First-principles data

| Crystal | Symmetry | System | Method | Remark | Result |
|---|---|---|---|---|---|
| V14MoIr | P4/mmm | neutral Va(V) (site 3 of 5), simulation box of 32 atoms | r2SCAN | - | density of states within about 0.4 eV of the Fermi level 1.190 states/eV per atom |
| Ta6Mo | I4/mmm | - | SevenNet-l3i5 (machine-learned potential) | - | energy of formation 0.0 eV/atom |
| HgZn2Se3 | Cc | Cd(Hg), 1/6 substitution | OFR2 | doubtful: it includes the strain energy of another functional's geometry | substitution energy -0.9 eV |
| Al2CO | P-4m2 | neutral Va(C), 32-atom host supercell, chemical potentials taken from the elemental phases | r2SCAN | - | defect formation energy 3.1 eV |
| In3GaAl4Sb8 | Pm | neutral Va(Sb) (site 1 of 8), simulation box of 32 atoms | r2SCAN | - | mean outward shift of the defect site's first shell of neighbours -0.274 Å; largest shift of a host atom 0.680 Å |
| Ti2Ag | I4/mmm | (101) surface plane, film thickness 14.1 Å | PBEsol | - | density of states within about 0.2 eV of the Fermi level 1.015 states/eV per atom |
| PuOF | P4/nmm | Cl substituting for O, 1 in 8 | MS-B86bl | - | net spin moment of the cell 41 μB; largest spin moment on one atom 5.169 μB |
| Co2PtTe4 | Fd-3m | neutral Pt(Co), simulation box of 28 atoms | r²SCAN+rVV10 | - | density of states within about 0.4 eV of the Fermi level 0.348 states/eV per atom |